DFT results

1. non-crystalline In–Ga–Zn oxide with [In]:[Ga]:[Zn] = 4:2:3, O atom (bonded to 2 In and 2 Ga; 3.69 Å from the defect) at interstitial H (charge +1; as a hydroxyl; nearest metals Zn at 2.3 Å, Zn at 2.6 Å, Zn at 2.7 Å, In at 2.8 Å and In at 2.8 Å): r2SCAN (remark: such values missed their lab check; a learned potential made the glass) ¹⁷O quadrupolar coupling constant C_Q 2.46 MHz, quadrupolar asymmetry parameter η_Q 0.72